First-principles data

[SevenNet-l3i5 (machine-learned potential)] V4W3Cr (space group P4/mmm): V/N = 14 Å3/atom